First-principles data

Q: What does r2SCAN give for a (0001) slab of rhombohedral Zr₆ON (R32) (terminated by 3 Zr over O, 3 Zr and N and, on the other side, terminated by O over 3 Zr and N)?
A: The γ_avg is 1.92 J/m² and the average isotropic surface stress (positive = tensile) is 0.7 N/m.

Q: What does r²SCAN+rVV10 give for the (30-1) surface of HgCdSe2 (Cm) (ending in HgCdSe2 over HgCdSe2)?
A: The γ_avg is 0.38 J/m² and the average isotropic surface stress (positive = tensile) is 0.3 N/m.

Q: What does r2SCAN give for a (10-10) slab of trigonal GaSrGeH (P3m1) (terminated by GaH over Ge and, on the other side, terminated by Sr over Ge)?
A: The γ_avg is 0.86 J/m², the empty surface state depth below E_C is 0.29 eV and the average isotropic surface stress (positive = tensile) is 1.1 N/m.

Task: estimate the r2SCAN result for a (1-11) slab of Magnéli phase V₉O₁₇ (terminated by O (out of VO₃) over V (out of V₂O), O, a half-occupied layer of O, O, VO (out of VO₃) and V and, on the other side, terminated by 2 O (out of VO₃) over a half-occupied layer of O, VO (out of V₂O), V, V₂O, O, 2 O, O, VO₂ (out of VO₃) and V).
Answer: γ_avg 1.18 J/m² and average isotropic surface stress (positive = tensile) 0.4 N/m

Q: What does r2SCAN give for the (001) surface of Ba8RhPtAu2 (P2/m) (ending in 2 Au over 2 Ba and, on the other side, ending in 2 Ba over 2 Ba and RhPt)?
A: The γ_avg is 0.49 J/m² and the average isotropic surface stress (positive = tensile) is 0.0 N/m.

Q: What does r2SCAN give for a (10-11) slab of rhombohedral Mg₂B (R3m) (terminated by Mg over Mg and Mg and, on the other side, terminated by B over B)?
A: The γ_avg is 1.07 J/m² and the average isotropic surface stress (positive = tensile) is 1.0 N/m.

Task: estimate the r2SCAN result for a (001) slab of tetragonal ZrHf₃O₈ (I-42m) (terminated by 2 O over 2 Hf and, on the other side, terminated by 2 O over HfZr).
Answer: γ_avg 1.45 J/m², offset of occupied surface levels above the VB edge 0.74 eV, empty surface state depth below E_C 0.26 eV and average isotropic surface stress (positive = tensile) 2.6 N/m

Q: What does r2SCAN give for a (110) slab of A15 Cr₃Si (terminated by Cr over Cr and Si and, on the other side, terminated by Cr over Si)?
A: The γ_avg is 2.71 J/m² and the average isotropic surface stress (positive = tensile) is -2.1 N/m.

Q: What does r2SCAN give for the (110) surface of SrPd3O4 (Pm-3n) (ending in SrO2 over Pd and, on the other side, ending in Pd over PdO2)?
A: The γ_avg is 1.72 J/m² and the average isotropic surface stress (positive = tensile) is 1.9 N/m.

Q: What does r2SCAN give for a (101) slab of tetragonal AgCu₅BaP₂ (P4/mmm) (terminated by P over Cu and, on the other side, terminated by Cu over Ag)?
A: The γ_avg is 0.91 J/m² and the average isotropic surface stress (positive = tensile) is 0.9 N/m.

Q: What does r2SCAN give for a (010) slab of monoclinic InLiP₂O₇ (P2₁) (terminated by a half-occupied layer of In over O)?
A: The γ_avg is 1.02 J/m² and the average isotropic surface stress (positive = tensile) is -0.6 N/m.

Q: What does r2SCAN give for a (101) slab of tetragonal Sn₃Rh₄Sr₂Sb (P-4m2) (terminated by a half-occupied layer of Sr over RhSb and, on the other side, terminated by a half-occupied layer of Sr over RhSn)?
A: The γ_avg is 1.07 J/m² and the average isotropic surface stress (positive = tensile) is 1.3 N/m.

Task: estimate the r2SCAN result for the (001) surface of MgZn3S4 (Pm) (ending in ZnS over MgS and, on the other side, ending in ZnS over ZnS and MgS).
Answer: γ_avg 0.49 J/m² and average isotropic surface stress (positive = tensile) 0.1 N/m

Q: What does r²SCAN+rVV10 give for a (0001) slab of hexagonal Bi₅HfLa₃ (P6₃/mcm) (terminated by La₃Bi₃ over HfBi₂ and, on the other side, terminated by HfBi₂ over La₃Bi₃)?
A: The γ_avg is 1.04 J/m² and the average isotropic surface stress (positive = tensile) is 0.4 N/m.

Q: What does r2SCAN give for a (10-11) slab of rhombohedral Ir₃La (R-3m) (terminated by La over Ir and, on the other side, terminated by Ir over La)?
A: The γ_avg is 1.82 J/m² and the average isotropic surface stress (positive = tensile) is 3.8 N/m.

Q: What does r2SCAN give for a (10-11) slab of trigonal Sn₂CuPt (P-3m1) (terminated by Pt over Sn and, on the other side, terminated by Sn over Cu)?
A: The γ_avg is 1.23 J/m² and the average isotropic surface stress (positive = tensile) is 0.6 N/m.

Task: estimate the r2SCAN result for the (110) surface of Y6In2O (Fm-3m) (ending in 4 Y over Y2In2O and, on the other side, ending in Y2In2O over 4 Y).
Answer: γ_avg 1.16 J/m² and average isotropic surface stress (positive = tensile) 1.3 N/m

Task: estimate the r2SCAN result for a (011) slab of orthorhombic SnGe₃O₈ (Immm) (terminated by 2 O over 2 Ge and, on the other side, terminated by 2 O over SnGe).
Answer: γ_avg 1.19 J/m² and average isotropic surface stress (positive = tensile) 2.4 N/m

Task: estimate the r2SCAN result for a (101) slab of tetragonal PtEuAs (I4₁md) (terminated by Eu over Pt and, on the other side, terminated by Eu over As).
Answer: γ_avg 1.06 J/m² and average isotropic surface stress (positive = tensile) 0.7 N/m

Q: What does r2SCAN give for a (001) slab of tetragonal Pd₅Ni (P4/mmm) (terminated by Pd over Pd, Pd and Ni and, on the other side, terminated by Pd over Pd and Ni)?
A: The γ_avg is 1.72 J/m² and the average isotropic surface stress (positive = tensile) is 2.0 N/m.

Q: What does r2SCAN give for a (001) slab of D023 Pd₃Mn (terminated by MnPd over 2 Pd and, on the other side, terminated by 2 Pd over MnPd)?
A: The γ_avg is 1.72 J/m² and the average isotropic surface stress (positive = tensile) is 1.9 N/m.

Q: What does r2SCAN give for a (100) slab of cubic Al₁₆Rh₇Hf₆ (Fm-3m) (terminated by 4 Al over Hf and, on the other side, terminated by 4 Al over Hf₄Rh₃)?
A: The γ_avg is 2.08 J/m² and the average isotropic surface stress (positive = tensile) is 1.2 N/m.

Q: What does r²SCAN+rVV10 give for a (101) slab of tetragonal Hg₂GeSiAs₄ (I-4) (terminated by Hg over As and Ge and, on the other side, terminated by As over Hg)?
A: The γ_avg is 0.71 J/m² and the average isotropic surface stress (positive = tensile) is 1.2 N/m.

Q: What does r2SCAN give for a (10-11) slab of C40 TaSi₂ (terminated by 2 Si over Si and, on the other side, terminated by Si over TaSi)?
A: The γ_avg is 2.18 J/m² and the average isotropic surface stress (positive = tensile) is 2.0 N/m.